Simulation summary

Formula; Space group; Case; Theory; Cell volume per atom [Å^3/atom]
hexagonal Ca-Rh-Ga compound CaRh₃Ga₂; P6/mmm; -; PET-MAD-S 1.6 (machine-learned potential); 17
monoclinic RbSc₅Te₄Se₄; Cm; biaxially strained by +3.6% in the (001) plane; DFT (r2SCAN); 30
trigonal Ga₃Se₂S; P3m1; -; HSE06+D3; 24
trigonal Cd₆S₂SeTe₃; P3m1; biaxially strained by -0.8% in the (101̄0) plane; SOGGA11; 33